Crystal  System  Theory  Energy relative to the unstrained structure [meV/atom]  Average in-plane stress (σxx + σyy)/2 (tensile > 0) [GPa]
stannite-type Cu2HgSiTe4  -1.2% biaxial strain in the (001) plane  MACE-MPA-0 (machine-learned potential)  1.415  -0.654